Computed values

As3Cd2CsMg2 [Pmmm]
functional: HSE06
density ρ: 4.737 g/cm3
mean distance to the closest neighbouring atom: 2.840 Å
a-axis lattice constant: 4.484 Å
b lattice parameter: 4.511 Å
c lattice constant: 10.94 Å
shortest interatomic distance involving Cd: 2.654 Å

Ag2RbSe2Tl [P-3m1]
functional: PBEsol
density ρ: 6.876 g/cm3
mean distance to the closest neighbouring atom: 2.857 Å
a-axis lattice constant: 4.473 Å
c lattice constant: 9.247 Å
mean Rb-site bond distance (CN = 12): 3.616 Å

Co2Fe4Pt [I4mm]
functional: PBEsol
density ρ: 10.94 g/cm3
mean distance to the closest neighbouring atom: 2.440 Å
a-axis lattice constant: 2.780 Å
c lattice constant: 21.07 Å
mean Fe-site bond distance (CN = 12): 2.556 Å

AuLiTi [I4mm]
functional: PBEsol
remark: not the ground state
density ρ: 9.042 g/cm3
mean distance to the closest neighbouring atom: 2.696 Å
a-axis lattice constant: 3.297 Å
c lattice constant: 8.508 Å
mean Li-site bond distance (CN = 10): 2.747 Å